the gas-phase reaction Ti(SiMe3)(OMe)3 → Ti(OMe)3 + SiMe3
functional: a collision-limit estimate on ωB97M(2)//PBE0-D3(BJ)
remark: not checked against measurements
upper-limit estimate of log10(k$_∞$ / s⁻¹) at T = 200 °C: -1.5
upper-limit estimate of log10(k$_∞$ / s⁻¹) at T = 300 °C: 2.5
upper-limit estimate of log10(k$_∞$ / s⁻¹) at T = 400 °C: 5.2

gas-phase reaction AsH2(NH2) → AsH2 + NH2
functional: a collision-limit estimate on ωB97M-V//PBE0-D3(BJ)
remark: not checked against measurements
upper-limit estimate of log10(k$_∞$ / s⁻¹) at T = 200 °C: -11.8
upper-limit estimate of log10(k$_∞$ / s⁻¹) at T = 300 °C: -6.6
upper-limit estimate of log10(k$_∞$ / s⁻¹) at T = 400 °C: -3.1

gas-phase reaction SbF2 → SbF + F
functional: a collision-limit estimate on ωB97M-V//PBE0-D3(BJ)
remark: not checked against measurements
upper-limit estimate of log10(k$_∞$ / s⁻¹) at T = 200 °C: -32.9
upper-limit estimate of log10(k$_∞$ / s⁻¹) at T = 300 °C: -24.4
upper-limit estimate of log10(k$_∞$ / s⁻¹) at T = 400 °C: -18.4

gas-phase reaction SiMe3(nBu) → SiMe3 + nBu
functional: a collision-limit estimate on ωB97M(2)//PBE0-D3(BJ)
remark: not checked against measurements
upper-limit estimate of log10(k$_∞$ / s⁻¹) at T = 200 °C: -21.7
upper-limit estimate of log10(k$_∞$ / s⁻¹) at T = 300 °C: -14.3
upper-limit estimate of log10(k$_∞$ / s⁻¹) at T = 400 °C: -9.2

the gas-phase reaction InH2(tBu) → InH2 + tBu
functional: a collision-limit estimate on PBE0-D3(BJ)
remark: not checked against measurements
upper-limit estimate of log10(k$_∞$ / s⁻¹) at T = 200 °C: -3.7
upper-limit estimate of log10(k$_∞$ / s⁻¹) at T = 300 °C: 0.1
upper-limit estimate of log10(k$_∞$ / s⁻¹) at T = 400 °C: 2.8

the gas-phase reaction [NbCl5]2 → 2 NbCl5
functional: a collision-limit estimate on CCSD(T)//PBE0-D3(BJ)
remark: not checked against measurements
upper-limit estimate of log10(k$_∞$ / s⁻¹) at T = 200 °C: 12.1

the gas-phase reaction Ru(CO)4(SMe2) → Ru(CO)4 + Me2S
functional: a collision-limit estimate on ωB97M(2)//PBE0-D3(BJ)
remark: not checked against measurements
upper-limit estimate of log10(k$_∞$ / s⁻¹) at T = 200 °C: 5.8
upper-limit estimate of log10(k$_∞$ / s⁻¹) at T = 300 °C: 8.1
upper-limit estimate of log10(k$_∞$ / s⁻¹) at T = 400 °C: 9.7

gas-phase reaction Y(SH)3 → Y(SH)2 + SH
functional: a collision-limit estimate on PBE0-D3(BJ)
remark: not checked against measurements
upper-limit estimate of log10(k$_∞$ / s⁻¹) at T = 200 °C: -25.5
upper-limit estimate of log10(k$_∞$ / s⁻¹) at T = 300 °C: -18.0
upper-limit estimate of log10(k$_∞$ / s⁻¹) at T = 400 °C: -12.7

gas-phase reaction InMe2(SiMe3) → InMe2 + SiMe3
functional: a collision-limit estimate on CCSD(T)//PBE0-D3(BJ)
remark: not checked against measurements
upper-limit estimate of log10(k$_∞$ / s⁻¹) at T = 200 °C: -10.3
upper-limit estimate of log10(k$_∞$ / s⁻¹) at T = 300 °C: -5.3
upper-limit estimate of log10(k$_∞$ / s⁻¹) at T = 400 °C: -1.8

gas-phase reaction Ir(acac)(C4H6) → Ir(acac) + butadiene, C4H6: butadiene, acac: acetylacetonato
functional: a collision-limit estimate on ωB97M(2)//PBE0-D3(BJ)
remark: not checked against measurements
upper-limit estimate of log10(k$_∞$ / s⁻¹) at T = 200 °C: -27.4
upper-limit estimate of log10(k$_∞$ / s⁻¹) at T = 300 °C: -19.1
upper-limit estimate of log10(k$_∞$ / s⁻¹) at T = 400 °C: -13.3

gas-phase reaction Si(iBu)(OMe)3 → Si(OMe)3 + iBu
functional: a collision-limit estimate on ωB97M(2)//PBE0-D3(BJ)
remark: not checked against measurements
upper-limit estimate of log10(k$_∞$ / s⁻¹) at T = 200 °C: -23.3
upper-limit estimate of log10(k$_∞$ / s⁻¹) at T = 300 °C: -15.6
upper-limit estimate of log10(k$_∞$ / s⁻¹) at T = 400 °C: -10.2

gas-phase reaction ZrI2 → ZrI + I
functional: a collision-limit estimate on ωB97M(2)//PBE0-D3(BJ)
remark: not checked against measurements; a ground state's spin is unsure; spin-orbit coupling is treated only roughly
upper-limit estimate of log10(k$_∞$ / s⁻¹) at T = 200 °C: -27.2
upper-limit estimate of log10(k$_∞$ / s⁻¹) at T = 300 °C: -19.8
upper-limit estimate of log10(k$_∞$ / s⁻¹) at T = 400 °C: -14.5

gas-phase reaction GaH2(nPr) → GaH2 + nPr
functional: a collision-limit estimate on PBE0-D3(BJ)
remark: not checked against measurements
upper-limit estimate of log10(k$_∞$ / s⁻¹) at T = 200 °C: -13.2
upper-limit estimate of log10(k$_∞$ / s⁻¹) at T = 300 °C: -7.7
upper-limit estimate of log10(k$_∞$ / s⁻¹) at T = 400 °C: -3.8

gas-phase reaction Ge(NMe2)3(OH) → Ge(NMe2)3 + OH
functional: a collision-limit estimate on CCSD(T)//PBE0-D3(BJ)
remark: not checked against measurements
upper-limit estimate of log10(k$_∞$ / s⁻¹) at T = 200 °C: -30.1
upper-limit estimate of log10(k$_∞$ / s⁻¹) at T = 300 °C: -21.7
upper-limit estimate of log10(k$_∞$ / s⁻¹) at T = 400 °C: -15.9

gas-phase reaction Ru(CO)5 → Ru(CO)4 + CO
functional: a collision-limit estimate on ωB97M(2)//PBE0-D3(BJ)
remark: not checked against measurements
upper-limit estimate of log10(k$_∞$ / s⁻¹) at T = 200 °C: 3.3
upper-limit estimate of log10(k$_∞$ / s⁻¹) at T = 300 °C: 6.0
upper-limit estimate of log10(k$_∞$ / s⁻¹) at T = 400 °C: 7.8

gas-phase reaction Rh(iPr-amd)(CO)2 → Rh(CO)2 + iPr-amd, iPr-amd: N,N'-diisopropylacetamidinato
functional: a collision-limit estimate on PBE0-D3(BJ)
remark: not checked against measurements
upper-limit estimate of log10(k$_∞$ / s⁻¹) at T = 200 °C: -20.7
upper-limit estimate of log10(k$_∞$ / s⁻¹) at T = 300 °C: -13.4
upper-limit estimate of log10(k$_∞$ / s⁻¹) at T = 400 °C: -8.2

gas-phase reaction La(iPrCp)3 → La(iPrCp)2 + iPrCp
functional: a collision-limit estimate on r2SCAN-D4//PBE0-D3(BJ)
remark: not checked against measurements
upper-limit estimate of log10(k$_∞$ / s⁻¹) at T = 200 °C: -22.5
upper-limit estimate of log10(k$_∞$ / s⁻¹) at T = 300 °C: -14.8
upper-limit estimate of log10(k$_∞$ / s⁻¹) at T = 400 °C: -9.4

gas-phase reaction Si(CF3)(NMe2)3 → Si(NMe2)3 + CF3
functional: a collision-limit estimate on ωB97M-V//PBE0-D3(BJ)
remark: not checked against measurements
upper-limit estimate of log10(k$_∞$ / s⁻¹) at T = 200 °C: -24.9
upper-limit estimate of log10(k$_∞$ / s⁻¹) at T = 300 °C: -17.1
upper-limit estimate of log10(k$_∞$ / s⁻¹) at T = 400 °C: -11.7

the gas-phase reaction SiCl2(NMe2)2 → SiCl2(NMe2) + NMe2
functional: a collision-limit estimate on ωB97M-V//PBE0-D3(BJ)
remark: not checked against measurements
upper-limit estimate of log10(k$_∞$ / s⁻¹) at T = 200 °C: -25.3
upper-limit estimate of log10(k$_∞$ / s⁻¹) at T = 300 °C: -17.3
upper-limit estimate of log10(k$_∞$ / s⁻¹) at T = 400 °C: -11.7

the gas-phase reaction TiCp2(OMe)2 → TiCp2(OMe) + OMe
functional: a collision-limit estimate on ωB97M(2)//PBE0-D3(BJ)
remark: not checked against measurements
upper-limit estimate of log10(k$_∞$ / s⁻¹) at T = 200 °C: -12.6
upper-limit estimate of log10(k$_∞$ / s⁻¹) at T = 300 °C: -7.0
upper-limit estimate of log10(k$_∞$ / s⁻¹) at T = 400 °C: -3.1

gas-phase reaction AlF2Cl → AlFCl + F
functional: a collision-limit estimate on PBE0-D3(BJ)
remark: not checked against measurements
upper-limit estimate of log10(k$_∞$ / s⁻¹) at T = 200 °C: -50.4
upper-limit estimate of log10(k$_∞$ / s⁻¹) at T = 300 °C: -38.6
upper-limit estimate of log10(k$_∞$ / s⁻¹) at T = 400 °C: -30.3

the gas-phase reaction W(NtBu)2(NEtMe)2 → W(NtBu)2(NEtMe) + NEtMe
functional: a collision-limit estimate on ωB97M(2)//PBE0-D3(BJ)
remark: not checked against measurements
upper-limit estimate of log10(k$_∞$ / s⁻¹) at T = 200 °C: -19.0
upper-limit estimate of log10(k$_∞$ / s⁻¹) at T = 300 °C: -12.0
upper-limit estimate of log10(k$_∞$ / s⁻¹) at T = 400 °C: -7.1

gas-phase reaction Si(NMe2)2 → Si(NMe2) + NMe2
functional: a collision-limit estimate on r2SCAN-D4//PBE0-D3(BJ)
remark: not checked against measurements
upper-limit estimate of log10(k$_∞$ / s⁻¹) at T = 200 °C: -15.5
upper-limit estimate of log10(k$_∞$ / s⁻¹) at T = 300 °C: -9.4
upper-limit estimate of log10(k$_∞$ / s⁻¹) at T = 400 °C: -5.2

gas-phase reaction Sn(allyl)Cl3 → SnCl3 + allyl
functional: a collision-limit estimate on PBE0-D3(BJ)
remark: not checked against measurements
upper-limit estimate of log10(k$_∞$ / s⁻¹) at T = 200 °C: -4.0
upper-limit estimate of log10(k$_∞$ / s⁻¹) at T = 300 °C: -0.1
upper-limit estimate of log10(k$_∞$ / s⁻¹) at T = 400 °C: 2.7

gas-phase reaction SbCl2(NEt2) → SbCl2 + NEt2
functional: a collision-limit estimate on ωB97M-V//PBE0-D3(BJ)
remark: not checked against measurements
upper-limit estimate of log10(k$_∞$ / s⁻¹) at T = 200 °C: -6.0
upper-limit estimate of log10(k$_∞$ / s⁻¹) at T = 300 °C: -1.6
upper-limit estimate of log10(k$_∞$ / s⁻¹) at T = 400 °C: 1.5

gas-phase reaction TiCl3(OH) → TiCl3 + OH
functional: a collision-limit estimate on CCSD(T)//PBE0-D3(BJ)
remark: not checked against measurements
upper-limit estimate of log10(k$_∞$ / s⁻¹) at T = 200 °C: -30.4
upper-limit estimate of log10(k$_∞$ / s⁻¹) at T = 300 °C: -22.2
upper-limit estimate of log10(k$_∞$ / s⁻¹) at T = 400 °C: -16.4

the gas-phase reaction InMe2(OMe) → InMe(OMe) + Me
functional: a collision-limit estimate on r2SCAN-D4//PBE0-D3(BJ)
remark: not checked against measurements
upper-limit estimate of log10(k$_∞$ / s⁻¹) at T = 200 °C: -7.0
upper-limit estimate of log10(k$_∞$ / s⁻¹) at T = 300 °C: -2.5
upper-limit estimate of log10(k$_∞$ / s⁻¹) at T = 400 °C: 0.6

the gas-phase reaction BMe2(OtBu) → BMe(OtBu) + Me
functional: a collision-limit estimate on r2SCAN-D4//PBE0-D3(BJ)
remark: not checked against measurements
upper-limit estimate of log10(k$_∞$ / s⁻¹) at T = 200 °C: -23.4
upper-limit estimate of log10(k$_∞$ / s⁻¹) at T = 300 °C: -16.1
upper-limit estimate of log10(k$_∞$ / s⁻¹) at T = 400 °C: -10.9

gas-phase reaction Ge(C5Me5)2 → Ge(C5Me5) + C5Me5
functional: a collision-limit estimate on r2SCAN-D4//PBE0-D3(BJ)
remark: not checked against measurements
upper-limit estimate of log10(k$_∞$ / s⁻¹) at T = 200 °C: -2.8
upper-limit estimate of log10(k$_∞$ / s⁻¹) at T = 300 °C: 1.6
upper-limit estimate of log10(k$_∞$ / s⁻¹) at T = 400 °C: 4.6

gas-phase reaction SiF3(hfac) → SiF3 + hfac, hfac: hexafluoroacetylacetonato
functional: a collision-limit estimate on CCSD(T)//PBE0-D3(BJ)
remark: not checked against measurements
upper-limit estimate of log10(k$_∞$ / s⁻¹) at T = 200 °C: -28.9
upper-limit estimate of log10(k$_∞$ / s⁻¹) at T = 300 °C: -20.2
upper-limit estimate of log10(k$_∞$ / s⁻¹) at T = 400 °C: -14.1

gas-phase reaction Si(NMe2)3(acac) → Si(NMe2)2(acac) + NMe2, acac: acetylacetonato
functional: a collision-limit estimate on ωB97M-V//PBE0-D3(BJ)
remark: not checked against measurements
upper-limit estimate of log10(k$_∞$ / s⁻¹) at T = 200 °C: -3.4
upper-limit estimate of log10(k$_∞$ / s⁻¹) at T = 300 °C: 0.6
upper-limit estimate of log10(k$_∞$ / s⁻¹) at T = 400 °C: 3.4

gas-phase reaction Rh(MeCp)(CO)2 → Rh(MeCp)(CO) + CO
functional: a collision-limit estimate on CCSD(T)//PBE0-D3(BJ)
remark: not checked against measurements; a ground state's spin is unsure
upper-limit estimate of log10(k$_∞$ / s⁻¹) at T = 200 °C: -6.5
upper-limit estimate of log10(k$_∞$ / s⁻¹) at T = 300 °C: -2.3
upper-limit estimate of log10(k$_∞$ / s⁻¹) at T = 400 °C: 0.7